Calculated properties

Within DFT (r2SCAN), monoclinic Ga3Y5 (C2/m) is found to have a heat of formation of -0.6 eV atom⁻¹.

Within DFT (r2SCAN), tetragonal Sn3Pt4MgCa2 (P-4m2) is found to have a volume-normalized absorption cross section of a small nanosphere in water (400–700 nm) of 29 μm²/μm³ and a volume-normalized absorption cross section of a small nanosphere in water (700–1350 nm) of 5.7 μm²/μm³.

Ra2CuHgO4 (P4/mmm) was studied in r2SCAN+U, where its max. atomic-sphere spin moment m_s equals 0.56 μB.

Within r2SCAN+U, monoclinic Pu2NiO8 (C2/m) is found to have a distance to the convex hull of 256 meV/atom and a density ρ of 8.19 g/cc.

Within r2SCAN+rVV10, rhombohedral Bi3Te4 (R-3m) is found to have a density of states at the Fermi level with spin-orbit coupling of 0.46 per eV per atom.

cubic In2ScCa (Fm-3m) was studied in DFT (r2SCAN), where its ⟨V_Bader⟩(Ca) equals 14.2 Å^3, its ⟨V_Bader⟩(Sc) equals 14.8 Å^3 and its ⟨V_Bader⟩(In) equals 35.5 Å^3.

Within DFT (r2SCAN), monoclinic GaZn2Ca2 (C2/m) is found to have an interband part of Im ε(ω) at a photon energy of 3 eV of 7.9 and an interband part of Im ε(ω) at a photon energy of 5 eV of 4.3.

Within DFT (r2SCAN), trigonal Y3AsS2 (P-3m1) (remark: metallic, and in good metals electrons carry most of the heat) is found to have an electronic contribution to the thermal conductivity at 300 K (Wiedemann–Franz law) of 28 W/mK, a ratio of bulk to shear moduli (K/G) of 1.63, a speed of sound (longitudinal) of 5.76 km s⁻¹, a transverse speed of sound of 3.35 km s⁻¹, a v_m of 3.71 km s⁻¹, a T_Debye of 393 K and a minimal lattice thermal conductivity (k_min) of 0.87 W/mK.

Within DFT (r2SCAN), trigonal In2NbTi3N2 (P3m1) is found to have a titanium 3d density of states at the Fermi energy per eV per titanium atom of 0.98, a niobium 4d density of states at the Fermi energy per eV per niobium atom of 0.80, an indium 5s density of states at the Fermi energy per eV per indium atom of 0.012, an indium 5p density of states at the Fermi energy per eV per indium atom of 0.14 and a nitrogen 2p density of states at the Fermi energy per eV per nitrogen atom of 0.057.

monoclinic GeRuTe (P21/c) was studied in DFT (r2SCAN), where its heat of formation equals -0.3 eV atom⁻¹.

Within r2SCAN shifted to the HSE06 gap, cubic Gd2SrO4 (Fd-3m) is found to have an E_onset (direct absorption, α = 10/μm) of 5.69 eV, an α_direct at λ = 589 nm of 0.00 per μm and a photovoltaic efficiency limit of a 0.5 μm film from direct optical transitions of 0.0 %.

Within r2SCAN+U, hexagonal Mn3Ba5O12F (P63/m) is found to have a volume of 17 Å³/atom.

BaCuZn2 (R-3m) was studied in DFT (r2SCAN), where its ⟨V_Bader⟩(Ba) equals 31.7 Å^3, its ⟨V_Bader⟩(Cu) equals 21.1 Å^3 and its ⟨V_Bader⟩(Zn) equals 20.5 Å^3.

cubic Ni3La3Sb4 (I-43d) was studied in DFT (r2SCAN), where its nearest-neighbour bond length d(Ni–Sb) equals 2.69 Å and its nearest-neighbour bond length d(La–Ni) equals 2.99 Å.

Within DFT (r2SCAN), V2WRu9 (R3m) is found to have a CIE 1976 lightness of 86, a redness (a*) of 0.00, a b* of -1 and a C* of 1.

tetragonal ordered SrPt2In1.5Ga0.5 (P-4m2) was studied in DFT (r2SCAN), where its number of electrons in occupied 4s states per Ga atom equals 1.3, its mean energy of the filled gallium 4s states measured from the Fermi level equals -6.25 eV, its number of electrons in occupied 4p states per Ga atom equals 2.2 and its mean energy of the filled gallium 4p states measured from the Fermi level equals -3.06 eV.